First-principles data

Co2FePd3Pt2 (space group P4/nmm), (2,2) superlattice; SOGGA; heat of formation 0.0 eV atom⁻¹
Pb2S4SeSn4Te (space group Cm), (2,2) superlattice; DFT (PBEsol); heat of formation -0.4 eV atom⁻¹
Ge4MoV (space group Cmme), (2,2) superlattice; optPBE-vdW; heat of formation -0.1 eV atom⁻¹
C2W (space group R-3m); r2SCAN+SOC; heat of formation 1.1 eV atom⁻¹
PtGe2 (platinum digermanide) (space group Pnnm); HSE06 hybrid DFT; heat of formation -0.4 eV atom⁻¹
Ba2CoMg4Pt (space group C2/m), (2,2) superlattice; MACE-MPA-0 (machine-learned potential); heat of formation -0.2 eV atom⁻¹
CsNaP2Zn2 (space group P4mm); rSCAN (remark: doubtful: it includes the strain energy of another functional's geometry); heat of formation -0.5 eV atom⁻¹
Cd2VZn (space group P4/mmm); DFT-LDA (remark: doubtful: it includes the strain energy of another functional's geometry); heat of formation 0.2 eV atom⁻¹
As2HgMg2 (space group P3m1); HSE06 hybrid DFT; heat of formation -0.4 eV atom⁻¹
Hf4SnZn (space group P4/nmm), (2,2) superlattice; HSE06 hybrid DFT; heat of formation -0.2 eV atom⁻¹
NbPtSi (space group Pnma); DFT (PBEsol); heat of formation -0.9 eV atom⁻¹
AlGa2Ni2 (space group P-3m1); r2SCAN+rVV10; heat of formation -0.5 eV atom⁻¹
ordered Al0.5In0.5Se (space group Pmmm), (3,3) superlattice; r2SCAN meta-GGA; heat of formation -0.6 eV atom⁻¹
L10 PtV; SCAN+rVV10 (remark: doubtful: it includes the strain energy of another functional's geometry); heat of formation -0.8 eV atom⁻¹
ordered AlSb0.5As0.5 (space group P-421m), (2,2) superlattice; r2SCAN+D4; heat of formation -0.3 eV atom⁻¹
InBiTeSe (space group R-3m), 2 + 2 superlattice; PET-OMAD-S+D3(BJ) (machine-learned potential) (remark: doubtful: it relaxed to a cell whose proportions differ from the given one's by over 8%); heat of formation -0.3 eV atom⁻¹